Simulation summary

NiCs₂BrCl₅ (space group No. 107), under biaxial strain of -1.2% in the (001) plane by DFT (r2SCAN) (remark: doubtful) → electron effective mass m* 1.10 m₀
C₁₂H₁₂N₂Te₂ (space group No. 2), +2.4% [001] uniaxial strain, lateral dimensions fixed by HSE06+D3(BJ) → electron effective mass m* 1.15 m₀
LaSiNbO₆ (space group No. 163) by DFT (r2SCAN) → electron effective mass m* 1.44 m₀
C₂H₁₂In₂N₂ (space group No. 14) by MVS → electron effective mass m* 0.94 m₀
AlB₂N₃ (space group No. 12), external pressure of 1 GPa by r2SCAN+rVV10 → electron effective mass m* 0.65 m₀
VGaMg₂O₆ (space group No. 146) by LDA+U → electron effective mass m* 1.27 m₀
Cd₂PbTe₃ (space group No. 156) by N12 → electron effective mass m* 0.18 m₀
Hg₃BeS₄ (space group No. 215), external pressure of 0.5 GPa by rSCAN → electron effective mass m* 0.12 m₀